When the 8-formula-unit anatase TiO₂ cell containing 2 Dy_Ti and 1 oxygen vacancy (V_O) (lowest-energy configuration found, zero stress, space group P1, axes of the ideal anatase cell with a ≤ b) is calculated with DFT (LDA) (remark: not checked against measurements; the anatase cell is probably only metastable; the anatase cell is partly reconstructed; an anion lies between two sites, so this means little; includes local shifts around the defects), the mean Ti polar displacement along the a axis is 0.047 Å, the mean Ti polar displacement along the b axis is 0.011 Å, the avg. Ti polar shift ∥ c is 0.059 Å and the ionic polarization P_ion (nominal charges) is 12.9 μC cm⁻².
We ran r2SCAN+rVV10 on polar orthorhombic (Pca21) Hf0.25Zr0.75O2 with uncompensated vacancies on 3.12% of the O sites (stress-free, one quasi-random Zr24Hf8O62 cell) and found that its density is 7.125 g/cm3 and its effective frequency of the polar phonons is 313 cm⁻¹.
We ran r2SCAN ΔSCF on HSE06 geometries on a Ga atom (bonded to 3 As at 2.39 to 2.42 Å; 3.1 Å from the defect's centre; 6.1 Å into the In0.5Ga0.5As from the interface) at an As vacancy (charge +1; 7.9 Å into the In0.5Ga0.5As from the interface) in a stack of Al₂O₃/In₀.₅Ga₀.₅As(001) with the substrate ending in a cation plane (remark: atoms' shifts narrowly missed their lab check; one small model of the interface; the alloy is an ordered stand-in) and found that its change in the same atom's Ga 2p binding energy on introducing the defect is 0.65 eV.
When t-ZrO₂:Sr (P42/nmc) with 3.12% Sr on the cation sublattice and 1.56% charge-compensating V_O on the O sublattice (polar-phase (001) in-plane lattice, ε_∥ = +1%, this phase in its lowest-energy epitaxial orientation, single quasirandom Zr₃₁SrO₆₃ supercell) is calculated with r2SCAN+rVV10 (remark: the tetragonal cell is distorted, and is tetragonal only on average), the cell volume per cation is 34.68 Å3 and the in-plane film stress, averaged over the two in-plane directions (tensile > 0) is 3.5 GPa.
We ran RPBE ΔSCF on r2SCAN+rVV10 geometries on a Pd atom (bonded to 4 O) of gaseous bis(hexafluoroacetylacetonato)palladium (Pd(hfac)2) (in the isolated-molecule limit) (remark: its lab check passed, but lacked some of these elements; functionals disagree widely; less sure for a transition metal in a compound) and found that its core-level Pd 3d5/2 binding-energy shift (relative to Pd bonded to 8 C in gaseous PdCp(allyl)) is 1.51 eV.
When orthorhombic AlZr in No. 63 (0.2 atomic percent excess aluminum) is calculated with r2SCAN + transition-state theory with r2SCAN vibrations (remark: this method missed its lab check on diffusion in compounds; a lower path may exist), the E_a of the net-transport (non-tracer) diffusivity of Zr along a at 300 °C is 3.87 eV, the lg D of Zr parallel to a at 100 °C, mass-transport diffusivity rather than tracer diffusivity, D in cm² s⁻¹ is -55.0, the lg D of Zr parallel to a at 300 °C, mass-transport diffusivity rather than tracer diffusivity, D in cm² s⁻¹ is -36.9, the lg D of Zr parallel to a at 400 °C, mass-transport diffusivity rather than tracer diffusivity, D in cm² s⁻¹ is -31.8, the D_0 of Zr along the a axis for net transport (not tracer diffusion) is 0.001 cm²/s and the activation volume of the non-tracer, net-transport diffusivity of Zr in the [100] direction is 0.98 atomic volumes.
We ran optB88-vdW//rev-vdW-DF2 on the decomposition of chemisorbed or physisorbed SiClI₃ to surface-bound SiClI₂ and I on Ni/Si-terminated NiSi(111) (remark: not checked against measurements) and found that its ΔE_r (each adsorbed species calculated separately) is -1.78 eV.
When the reaction CoFCl₂(g) + e⁻ → CoCl₂⁺(g) + F(g) + 2e⁻ is calculated with CCSD(T)//ωB97X-D3(BJ) (remark: not checked against measurements), the thermodynamic threshold (T = 0 K) is 13.50 eV.
We ran ωB97X-D3(BJ) on the transition state of the gas-phase reaction Mo(MeCp)(CO)2(NO) + C6H5OH → Mo(OC6H5)(CO)2(NO) + MeCpH (singlet path; second reactant: a molecular model of a phenolic hydroxyl; surface modeled: an oxidised carbon mask, or a resist; MeCpH: 1-methylcyclopentadiene) and found that its absolute value of the imaginary frequency is 1077 cm⁻¹ and its q_Hirshfeld (first reactant fragment) is 0.12 e.
We ran PW6B95-D3(BJ)//ωB97X-D3(BJ) on the reactant complex of the gas-phase oxidative addition Ru(acac)2(CO) + HCl → RuH(acac)2Cl(CO) (singlet; acac: acetylacetonate) (remark: not checked against measurements) and found that its H_rel (298 K, separated reactants as zero) is -33.7 kJ mol⁻¹.
We ran optB88-vdW//r2SCAN+rVV10 on the reaction N-H* + MoO2Cl2 → N-MoO2Cl* + HCl at a full inhibitor layer of benzotriazole (bound by benzotriazole + NH2* → C6H4N3* + NH3; 3.4 per nm²) on amorphous Si3N4 with 4.3 NH2 and 4.3 NH per nm² (1.16 nm² cell) (remark: not checked against measurements; its edge-sharing tetrahedra may be unusually reactive; one patch of a glass that a learned potential made; other bonds change too; the by-product is still bonded; the slab has a lower form) and found that its ΔE (separated reactants → intermediate with by-product still attached) is -0.32 eV.
When an O atom (bonded to 2 In, 1 Ga and 1 Zn; 2.85 Å from the defect) at an O vacancy holding one H (charge -1; as H on metal; the missing O was bonded to 1 In and 3 Zn; nearest metals Zn at 1.6 Å, Zn at 1.8 Å, In at 2.0 Å, Zn at 2.2 Å and Zn at 3.1 Å) in amorphous In-Ga-Zn oxide (In:Ga:Zn = 5:1:6) is calculated with HSE06 on r2SCAN geometries (remark: such values missed their lab check; a learned potential made the glass; it may ionize in a larger cell; metals trap two of the electrons, and in HSE06 such forms are almost never as stable as charge +1), the C_Q(¹⁷O) is 1.76 MHz.
We ran transition-state theory on HSE06-D3(BJ)//r2SCAN+rVV10 on the reaction C3H9OSi* + H* → C3H10OSi at a full inhibitor layer of (diethylamino)trimethylsilane (bound by SiMe3(NEt2) + H* → SiC3H9* + C4H11N; 2.8 per nm²) on a-SiO₂ with an OH site density of 4.1 sites/nm² (1.45 nm² supercell) (remark: r2SCAN+rVV10 missed its lab check on layers' densities and losses; a lower path may exist; an unconfirmed saddle; one patch of a glass that a learned potential made; the loss may only thin the layer; the slab has a lower form; with estimated vibrations) and found that its common logarithm of the net per-site reaction rate in s⁻¹ at 150 °C, competition from other reactions ignored is -7.2, its common logarithm of the net per-site reaction rate in s⁻¹ at 250 °C, competition from other reactions ignored is -2.5, its common logarithm of the net per-site reaction rate in s⁻¹ at 350 °C, competition from other reactions ignored is 0.2 and its common logarithm of the net per-site reaction rate in s⁻¹ at 450 °C, competition from other reactions ignored is 2.1.
When gas-phase TaCl₅(NH₃) fragmentation yielding TaCl₅ and NH₃ is calculated with ωB97M-V//ωB97X-D3(BJ) (remark: not checked against measurements), the dissociation energy at 0 K is 1.22 eV.
We ran r2SCAN+rVV10 on pyrrole adsorbed on TiN(111), with a full layer of O in the places of the next N (coverage 1.08 per nm², intact) (remark: an idealized termination; a bond of the surface opens) and found that its surface deformation energy is 1.54 eV, its adsorbate distortion energy is 0.07 eV, its interaction energy of the deformed adsorbate and surface is -2.21 eV and its E_ads,nl (nonlocal dispersion part of the adsorption energy) is -0.27 eV.
We ran ωB97X-D3(BJ) on gaseous MoCl3(NEtMe) (name: trichloro(ethylmethylamido)molybdenum) and found that its zero-point energy is 3.140 eV.
When gaseous P(OEt) (name: ethoxophosphorus) is calculated with ωB97X-D3(BJ), the Hirshfeld charge q(P) is 0.06 e, the ethoxide ligand charge (Hirshfeld) is -0.06 e, the Hirshfeld ρ_s(P) is 1.72 and the OEt Hirshfeld spin population is 0.28.
We ran r2SCAN+rVV10 on the reaction In(CH3)3(g) → In(CH3)2* + CH3* (dissociative adsorption; In(CH3)2 goes to the N atom and CH3 to the Ga atom) at two bonded surface atoms (bare Ga and bare N) on clean GaN(11-20) (1.14 nm² cell) and found that its d(In–N) at the TS (bond formed) is 2.21 Å, its d(C–Ga) at the TS (bond formed) is 2.43 Å, its transition-state interatomic distance of the In–C bond broken in the reaction is 2.28 Å and its lower bound on the size of the imaginary frequency along the reaction coordinate at the TS is 108 cm⁻¹.
When substitutional boron on the aluminum site (B_{Al}) in YAG (Al₅Y₃O₁₂) in No. 230 (24d site, 4-fold O coordination, mean distance 1.77 Å) is calculated with r2SCAN with HSE06 band edges + a polaron self-interaction correction (remark: a charge may not be stable), the zero-phonon energy for electron capture at a centre of charge +1 is 4.79 eV, the E_rel (e⁻ capture at q = +1) is 1.60 eV, the mean phonon energy ħω for electron capture at q = +1 is 76 meV, the lower bound on the electron–phonon coupling strength (Huang–Rhys S) for electron capture at defect charge +1 is 21.0, the classical NMP barrier (e⁻ capture, initial charge state +1) is 1.59 eV and the emission linewidth at 300 K for electron capture by the +1 charge state is 0.87 eV.
When the hydrogen–vacancy complex (Hᵢ–v_{Ga}) in monoclinic ZnGaInO₄ in No. 10 (Ga and Zn ordered in rows, charge -1, spin 1/2, about C1 symmetry, nucleus: Ga with 5 O at 1.86 to 2.18 Å, 1.89 Å from the atom with the most spin) is calculated with r2SCAN on HSE06 geometries (remark: this charge is never the stable one), the ⁶⁹Ga nuclear quadrupole coupling eQV_zz/h is -10.3 MHz and the atomic spin population (Voronoi partitioning) is -0.010 electrons.
We ran ωB97X-D3(BJ) on the gas-phase reaction HfI4 + SiH3OSiOSiH3 → Hf(SiI(OSiH3)2)I3 (second reactant: a molecular model of a twofold Si, which is a silylene; surface modeled: silica) (remark: the new group bends back onto the metal, which a surface may not allow; the bond is only partly broken in the product) and found that its Hf–I distance in the product (broken bond) is 2.89 Å, its Hf–I Mayer bond order in the product (broken bond) is 0.66, its length of the newly formed Hf–Si bond in the product is 2.64 Å, its Mayer bond order of the new Hf-Si bond in the product is 0.84, its length of the newly formed Si–I bond in the product is 2.69 Å and its Mayer bond order of the new Si-I bond in the product is 0.60.
We ran harmonic transition-state theory on rev-vdW-DF2 on the surface reaction Al(CH₂CHCH₂)(C₂H₅)₂_ads → Al(CH₂CHCH₂)(C₂H₅)_ads + C₂H₅_ads at the Al/Co-terminated (110) surface of CoAl (remark: this method missed its lab check on barriers; close to its periodic image, so may depend on the cell's size; the barrier may be far too high, as the path may not begin at the reactant's lowest pose; the path may not begin at the reactant's pose) and found that its log10 of the reverse rate constant in s⁻¹ at 300 °C, per site at unit coverages is 5.8 and its reactive sticking coefficient at 300 °C (log10) is 0.0.
We ran rev-vdW-DF2 on solid Cu(C7H10)(C5F7O2) (C7H10 has SMILES C=C(C)C#CCC, C5F7O2 has SMILES O=C(C(F)=C([O-])C(F)(F)F)C(F)(F)F) (molecular crystal, space group P21/c, 4 formula units per primitive cell) (remark: this method missed its lab check on differences between like compounds) and found that its ΔZPVE (solid → vapor) is -3.6 kJ mol⁻¹.
We ran DFT-r2SCAN on hydrogen at an interstitial site (Hᵢ) in cubic Mo in No. 229 (lowest-energy site, H coordinated by 4 Mo) and found that its energy quantum of the softest of the three localised hydrogen vibrations with the host held fixed is 133 meV, its H vibrational energy ħω (middle of three modes, frozen host lattice) is 186 meV and its highest vibrational mode energy ħω of H (host atoms fixed) is 186 meV.
We ran HSE06 (partly with r2SCAN force constants) + T-matrix and Boltzmann transport on substitutional cobalt on the aluminum site (Co_{Al}) in α-Al₂O₃ in No. 167 (charge state -1, 3 unpaired electrons, free-carrier scattering neglected, defect concentration 1 × 10²⁰ cm⁻³) (remark: the same calculation in r2SCAN missed its lab check on dopants that give free carriers; the defect's scattering is probably a little low; leaves out scattering by the defect's spin or reorientation) and found that its average inverse phonon lifetime due to defects at 2 THz is 0.26 ns⁻¹, its average inverse phonon lifetime due to defects at 3 THz is 1.7 ns⁻¹, its average inverse phonon lifetime due to defects at 4 THz is 9.6 ns⁻¹, its average inverse phonon lifetime due to defects at 6 THz is 130 ns⁻¹, its average inverse phonon lifetime due to defects at 8 THz is 96 ns⁻¹ and its average inverse phonon lifetime due to defects at 12 THz is 100 ns⁻¹.
When an O atom (of a hydroxyl; neighbours Ga at 1.92 Å (which has 5 O), Zn at 2.00 Å (4 O); H at 0.995 Å; 1.0 Å from the defect) at interstitial H (charge +1; as a hydroxyl; nearest metals Ga at 2.3 Å, Zn at 2.5 Å, Zn at 2.9 Å, In at 3.0 Å and In at 3.1 Å) in a-InGaZnO (In:Ga:Zn = 2:2:1) (broadened by 1 eV, energy scale aligned to the experimental peak of ZnO) is calculated with r2SCAN with half a core hole (remark: not checked against measurements; a learned potential made the glass), the cross section at the 1st of 2 maxima in the O K-edge NEXAFS spectrum is 1.05 Mb and the oxygen K-edge photoabsorption cross section at peak 2 of 2 is 1.48 Mb.
When fluorine at an interstitial site (Fᵢ) in rhombohedral perovskite AlLaO₃ (in the lowest-energy configuration along its migration path) is calculated with DFT-PBEsol (remark: rough, as the host's stress is far from linear; a rival form or path lies close; depends on the cell's size; not checked against measurements), the relaxation volume in charge state -1 with the Fermi level at the valence band maximum is 13.4 Å3 and the relaxation volume (charge state -1, electron reservoir at the CBM) is 14.5 Å3.
We ran DFT-PBEsol on orthorhombic RhScSi in No. 62 (r2SCAN-relaxed structure, b < a < c) and found that its ρ₀λ product along a (constant mean free path approximation) is 32.7 ×10⁻¹⁶ Ω m², its (ρ₀λ)_b, constant mean free path is 18.0 ×10⁻¹⁶ Ω m², its ρ₀λ product along c (constant mean free path approximation) is 27.2 ×10⁻¹⁶ Ω m² and its ρλ (constant λ, from direction-averaged σ) is 24.4 ×10⁻¹⁶ Ω m².
When the Ruddlesden-Popper phase Sr₂TiO₄ with 2 K-for-Sr and 2 Ta-for-Ti substitutions per 4 formula units (lowest arrangement found, stress-free, space group P4mm, the ideal Ruddlesden-Popper cell's axes a ≤ b, single domain at 0 K and fixed strain) is calculated with DFT (LDA) (remark: the same calculation in r2SCAN+rVV10 missed its lab check; functionals disagree on whether it's polar; the cell is polar, so this may be a frozen ferroelectric's response; its symmetry isn't settled), the ΔD/(ε_0 ΔE) along b between E = ±1 MV/cm is 104, the induced polarization ΔP along b at E = 1 MV/cm is 9.14 μC cm⁻² and the dielectric energy density at an applied field of 1 MV/cm in the b direction is 3.30 J/cm³.
When the etch step (*Si)2SiCl2 + Cl2(g) → (*Si)SiCl3 + *SiCl (Cl2 breaking the Si-Si back bond; once the site has reacted with 1 Cl2) on Si(111) with one Cl on each top Si atom (1.15 nm² surface cell) is calculated with RPBE//r2SCAN+rVV10 (remark: not checked against measurements; a ligand bridges two atoms, which the equation doesn't show; an adsorbed atom starts beneath the surface; includes the strain of a crowded layer; other bonds change too), the energy change from the separated reactants to the product is 0.44 eV.
We ran HSE06 on r2SCAN geometries on a Zn atom (bonded to 4 O; 3.96 Å from the defect) at an O vacancy (charge +2; the missing O was bonded to 1 In, 2 Ga and 1 Zn; nearest metals Zn at 2.3 Å, In at 2.6 Å, Ga at 2.8 Å, Ga at 2.9 Å and Ga at 3.1 Å) in amorphous In-Ga-Zn oxide (In:Ga:Zn = 1:3:6) (remark: such values missed their lab check; a learned potential made the glass; the sign means little, as η is near 1) and found that its ⁶⁷Zn C_Q is -21.0 MHz.
When an O atom (bonded to 4 Ga at 1.95 to 2.08 Å) in a-InGaZnO (In:Ga:Zn = 1:4:1) (melt-quench model no. 2, without defects) is calculated with HSE06 on r2SCAN geometries (remark: such values missed their lab check; a learned potential made the glass), the C_Q(¹⁷O) is 2.48 MHz.